DFT results

| Formula | Space group | Method | Remark | E_f [eV per atom] |
|---|---|---|---|---|
| NbFe2Al | No. 123 | r²SCAN | - | -0.1 |
| PtPd | No. 59 | RPA@r2SCAN | doubtful: it includes the strain energy of another functional's geometry | 0.0 |
| In6C3N2 | R-3m | HSE | - | 0.7 |
| Na2Bi2O2SSe | No. 99 | r2SCAN+D3(BJ) | - | -1.1 |
| TaRu2Ni3Al4 | No. 99 | r2SCAN+rVV10 | doubtful: it includes the strain energy of another functional's geometry | -0.6 |
| TaCu2Al5 | I4/mmm | HSE | - | -0.2 |
| Sr4In2Ag6Sn3Ge5 | Fmm2 | r²SCAN | - | -0.4 |
| Ti3S | No. 182 | mBEEF | - | -0.6 |
| ordered Ge0.2Si0.8C | No. 156 | GGA-PBEsol | - | -0.1 |
| TiZr2SSe5 | P3m1 | SCAN+rVV10 | doubtful: it includes the strain energy of another functional's geometry | -1.5 |
| CrGaF6 | P-3 | vdW-DF2 | doubtful: it includes the strain energy of another functional's geometry | -2.8 |
| Sn2GeO3 | No. 15 | GGA-PBEsol | - | -1.0 |
| ordered LaCo2Mg0.5Zn0.5 | No. 38 | PET-OMat-S (machine-learned potential) | - | 0.1 |
| Ru2MoNiAl4 | No. 99 | GGA-PBEsol | - | -0.5 |
| Mn2Hf2CSi2 | No. 139 | PET-OMat-S (machine-learned potential) | - | -0.6 |
| C3H5AuFN | No. 11 | SevenNet-l3i5+D3(BJ) (machine-learned potential) | - | -0.2 |
| Mg2Zn3Se2O3 | P1 | MACE-MPA-0 (machine-learned potential) | - | -1.5 |
| MgSc3O | No. 63 | r²SCAN | - | -1.3 |
| Ti3Co2Au3 | P-62m | LAK | doubtful: it includes the strain energy of another functional's geometry | -0.2 |
| ordered CuAlSe0.5Te1.5 | No. 5 | r²SCAN | - | -0.5 |
| V2W7 | P-3m1 | BLYP | doubtful: it includes the strain energy of another functional's geometry | -0.1 |
| NdCuCoP2 | I-4m2 | GGA-PBEsol | - | -0.9 |
| HfCr3C2N2 | C2/m | MS-PBEl | doubtful: it includes the strain energy of another functional's geometry | -0.2 |
| ZrGe2SSe5 | No. 8 | rev-vdW-DF2 | - | -0.5 |